DFT results

| formula | symmetry | case | functional | remark | orientationally averaged electronic relative permittivity ε_r,∞ | isotropically averaged refractive index n(λ → ∞) |
|---|---|---|---|---|---|---|
| triclinic BaPtSe6 | P-1 | - | PBEsol | doubtful | 12.00 | 3.464 |
| monoclinic BaSr2ZnTe4 | P2/m | - | r2SCAN | doubtful | 6.967 | 2.639 |
| monoclinic CsKWO2F4 | Cm | +3% biaxial (001) strain at constant perpendicular cell length | r2SCAN+D3(BJ)-ATM | - | 2.342 | 1.530 |
| tetragonal Cs2HgGeSe4 | I-42m | - | PBEsol | - | 5.917 | 2.432 |